Calculated properties

r2SCAN gives Hf3OsSi3 (Cmcm) an average formation energy E_f for a vacancy set of 2.30 eV. r2SCAN gives BaLa5Sb6 (C2/m, monoclinic) an average formation energy E_f for a vacancy set of 1.75 eV. r2SCAN predicts that Y2GaSn (P21/m, monoclinic) has an average formation energy E_f for a vacancy set of 2.14 eV. r2SCAN predicts that ScTi2Mo2Ru2 (R-3m, rhombohedral) has an average formation energy E_f for a vacancy set of 3.16 eV. r2SCAN gives TaRu4Al3 (Im-3m, cubic) an average formation energy E_f for a vacancy set of 2.69 eV. r2SCAN predicts that Ti3W2NiCu3 (Cmcm, orthorhombic) has an average formation energy E_f for a vacancy set of 2.11 eV. r2SCAN predicts that ScZrCoAl3 (P-3m1, trigonal) has an average formation energy E_f for a vacancy set of 2.23 eV. r2SCAN+rVV10 predicts that Sc2CuSi (I41md, tetragonal) has an average formation energy E_f for a vacancy set of 2.04 eV. r2SCAN predicts that ZrMnSi (P-62m, hexagonal) has an average formation energy E_f for a vacancy set of 2.63 eV. r2SCAN predicts that Ti4MoSi4 (P41212, tetragonal) has an average formation energy E_f for a vacancy set of 1.98 eV. r2SCAN gives Lu2CuAl3 (R-3m, rhombohedral) an average formation energy E_f for a vacancy set of 1.74 eV. r2SCAN predicts that Ru2Si (P-62m, hexagonal) has an average formation energy E_f for a vacancy set of 0.85 eV.